First-principles data

Compound, Space group, System, Method, Density of states within about 0.4 eV of the Fermi level [states/eV per atom], Energy relative to the unstrained cell [meV/atom], "Mean in-plane stress, positive in tension [GPa]"
TiTa4Hf3Si4, Amm2, "(001) biaxial strain, ε = +2%", DFT-PBEsol, 0.551, 14.82, 6.850